Relaxed structures from a DFT study of the gas-phase ligand exchange Al(C2H5)2(CH3) + Zn(C2H5)2 → Al(C2H5)3 + Zn(C2H5)(CH3)

They can include metastable forms and fragments. Learned potentials proposed many of the starting structures.

The products' complex (1 Al, 9 C, 23 H and 1 Zn atoms, singlet), relaxed in ωB97X-D3(BJ):
34
pbc="F F F"
Al 0.137 0.422 0.775
C -0.434 2.286 1.027
H 0.422 2.958 0.829
H -1.192 2.552 0.266
C -0.99 2.571 2.432
H -1.857 1.929 2.67
H -1.326 3.614 2.559
H -0.234 2.378 3.211
C 1.238 0.365 -1.027
H 1.808 -0.49 -1.434
H 1.984 0.816 -0.339
C 0.926 1.382 -2.14
H 1.834 1.72 -2.667
H 0.425 2.274 -1.734
H 0.254 0.959 -2.907
C -1.714 -0.69 0.54
H -1.854 -1.764 0.746
H -1.794 -0.215 1.536
H -2.605 -0.327 0
Zn -0.51 -0.962 -1.18
C -0.73 -2.029 -2.813
H -1.142 -3.019 -2.548
H -1.506 -1.551 -3.438
C 0.563 -2.198 -3.624
H 0.992 -1.225 -3.919
H 1.341 -2.724 -3.046
H 0.408 -2.775 -4.553
C 1.152 -0.582 2.129
H 2.027 0.03 2.421
H 1.586 -1.489 1.667
C 0.362 -0.976 3.388
H 0.983 -1.492 4.14
H -0.078 -0.095 3.886
H -0.474 -1.654 3.147

The reactants' complex (1 Al, 9 C, 23 H and 1 Zn atoms, singlet), relaxed in ωB97X-D3(BJ):
34
pbc="F F F"
Al 0.576 -0.106 0.86
C 1.639 0.822 2.224
H 0.962 1.245 2.989
H 2.226 0.053 2.761
C 2.585 1.913 1.701
H 3.321 1.503 0.989
H 3.156 2.407 2.506
H 2.039 2.711 1.166
C 1.388 -0.481 -0.933
H 0.885 -1.268 -1.527
H 2.345 -0.965 -0.652
C 1.672 0.738 -1.824
H 2.271 0.491 -2.717
H 2.214 1.526 -1.276
H 0.738 1.203 -2.19
C -0.55 -1.636 1.474
H 0.162 -2.437 1.75
H -1.114 -1.382 2.387
H -1.267 -2.126 0.789
Zn -1.286 -0.291 -0.79
C -1.002 1.448 0.265
H -1.38 2.024 -0.601
H -0.047 1.978 0.452
C -1.948 1.633 1.461
H -2.943 1.206 1.255
H -1.568 1.123 2.36
H -2.092 2.694 1.722
C -2.22 -1.468 -2.04
H -2.499 -0.896 -2.942
H -3.176 -1.757 -1.566
C -1.433 -2.725 -2.434
H -0.513 -2.473 -2.988
H -2.021 -3.399 -3.081
H -1.123 -3.311 -1.552
